DFT (LDA) run on Zn4S2SeTe (Pm) finished: me* = 0.12 m_0
DFT-r2SCAN run on calcium bismuth zirconium oxide (CaBi2ZrO6) (R3, no. 146) finished: me* = 0.93 m_0
DFT-PBEsol run on defect chalcopyrite CdAl2Se4 (I-4), +1.6% biaxial strain in the (001) plane finished: me* = 0.18 m_0
DFT-HSE06 run on Rb2HgSnSe4 (I-42m) finished: me* = 0.25 m_0
AM05 run on CsPbInBr5Cl (P1, no. 1), at 1.5 GPa finished: me* = 0.66 m_0
LMBJ run on calcium aluminum telluride (CaAl2Te4) (I422, no. 97), +3% equibiaxial strain in (110) finished: me* = 0.35 m_0
DFT-r2SCAN run on barium bismuth tantalum oxide (Ba2BiTaO6) (C2/m, no. 12) finished: me* = 0.50 m_0
DFT-r2SCAN run on BaSiP2O8 (C2/m), -0.8% biaxial strain in the (001) plane finished: me* = 0.54 m_0
DFT-r2SCAN run on BaCa4Te3Se2 (Cm, no. 8), +1.2% equibiaxial strain in (010) (remark: doubtful) finished: me* = 0.40 m_0
SCAN run on K2TiPoO6 (Fm-3m, no. 225) (remark: doubtful: the gap is so narrow that the bands may be inverted) finished: me* = 0.33 m_0
r2SCAN+D4 run on In6TeSe2S3 (P3m1, no. 156) finished: me* = 0.15 m_0
DFT-r2SCAN run on Ti2GeSiO8 (I-4, no. 82) (remark: doubtful) finished: me* = 3.65 m_0
DFT-r2SCAN run on RaAs2O6 (P-31m, no. 162), +2.4% strain along the [1-100] axis, no transverse cell relaxation finished: me* = 0.41 m_0
DFT-PBEsol run on lutetium scandium gold oxide (Lu2ScAuO6) (P-1, no. 2) finished: me* = 1.77 m_0
DFT-r2SCAN run on Ca4Bi4O8IBr3 (Cm, no. 8), -1.5% equibiaxial strain in (010) (remark: doubtful: the k-points may have missed a band edge, or a crossing of bands) finished: me* = 0.64 m_0
DFT (LDA) run on SrLiSb (P63/mmc) finished: me* = 0.36 m_0
DFT-r2SCAN run on barium lead tin oxide (BaPbSn2O6) (R32, no. 155) finished: me* = 0.37 m_0
LMBJ run on BaSrS2O8 (P-3m1, no. 164) finished: me* = 0.86 m_0
DFT-PBEsol run on lead niobium oxide (Pb3Nb2O8) (R-3m, no. 166) finished: me* = 1.45 m_0
DFT-r2SCAN run on magnesium orthosilicate (Mg2SiO4) (C2/m, no. 12) finished: me* = 0.38 m_0
DFT-PBEsol run on CdHg3Mg4S2Se6 (Cm, no. 8) (remark: doubtful: the gap is so narrow that the bands may be inverted) finished: me* = 0.06 m_0
mBEEF run on CsGeBiCl6 (P312) finished: me* = 0.95 m_0
DFT-HSE06 run on Zn3SeTe2 (C222, no. 21) finished: me* = 0.10 m_0
DFT-PBEsol run on Na8SF6 (R-3, no. 148), lattice parameters set to Ag8SF6 values finished: me* = 0.48 m_0